SiGeO4 in Cc, +1.6% biaxial strain in the (001) plane, other dimensions held by r2SCAN meta-GGA → ε(0) 4.3